With r²SCAN-D4//ωB97X-D3(BJ), we obtain for the gas-phase dissociation BMe2Cl → BMeCl + CH3 (remark: not checked against measurements) a dissociation energy at 0 K of 4.13 eV. With CCSD(T)//ωB97X-D3(BJ), we obtain for the gas-phase dissociation SnMe2(SiH3) → SnMe(SiH3) + CH3 (remark: not checked against measurements) a dissociation energy at 0 K of 1.79 eV. With B2GP-PLYP-D3(BJ)//ωB97X-D3(BJ), we obtain for the gas-phase dissociation LuO → Lu + O (remark: not checked against measurements; includes a large, rough spin-orbit shift; an atom's spin-orbit lowering may be too small) a dissociation energy at 0 K of 6.86 eV. With r²SCAN-D4//ωB97X-D3(BJ), we obtain for the splitting of a free SnHCl3 molecule into neutral SnHCl2 and Cl fragments (remark: not checked against measurements) a dissociation energy at 0 K of 3.66 eV. Calculations on the gas-phase dissociation InH(NH3) → In(NH3) + H with CCSD(T)//ωB97X-D3(BJ) (remark: not checked against measurements) yield a dissociation energy at 0 K of 2.57 eV. With r²SCAN-D4//ωB97X-D3(BJ), we obtain for the gas-phase dissociation MoF5(NHMe) → MoF5 + NHMe (remark: not checked against measurements) a dissociation energy at 0 K of 2.40 eV. Calculations on cleavage of the Pt(CO)2–PH3 bond in gas-phase Pt(CO)2(PH3) with CCSD(T)//ωB97X-D3(BJ) (remark: not checked against measurements) yield a dissociation energy at 0 K of 0.81 eV. Calculations on the splitting of a free Si2H3 molecule into neutral SiHSiH and H fragments (parent molecule: disilenyl radical) with ωB97M-V//ωB97X-D3(BJ) (remark: not checked against measurements) yield a dissociation energy at 0 K of 2.03 eV.